With PET-OMat-S (machine-learned potential), we obtain for silicon-site indium (site 2 of 3) in GeSi5C5Sn (R3) (1 of 10 replaced) an energy of substitution of 3.06 eV.
Calculations on lanthanum-site cerium (7-fold site) in Ti2La2O7 (Cmc21) (1 of 8 replaced) with GGA-PBE yield an energy of substitution of 0.34 eV.
Calculations on Au substituting for Ag in B11 ZrAg (P4/nmm) (1 in 16) with GGA-PBEsol yield an energy of substitution of -0.90 eV.
With GGA-PBE, we obtain for tellurium-site iodine in SnPbSeTe (R3m) (1 of 7 replaced) (remark: doubtful: it includes the strain energy of another functional's geometry) an energy of substitution of -0.56 eV.
With SevenNet-l3i5 (machine-learned potential), we obtain for C substituting for N in w-BN (P63mc) (1 in 18) an energy of substitution of 3.50 eV.
Calculations on oxygen-site selenium in HfSiO (P4/nmm) (1 of 8 replaced) with MACE-MPA-0 (machine-learned potential) yield an energy of substitution of 4.54 eV.
With r²SCAN, we obtain for Sb substituting for Ni in NiO (R-3m) (1 in 14) (remark: doubtful) an energy of substitution of 3.86 eV.
With MACE-MPA-0 (machine-learned potential), we obtain for molybdenum-site tungsten in MoNbTi2N4 (P-3m1) (1 of 4 replaced) an energy of substitution of 0.27 eV.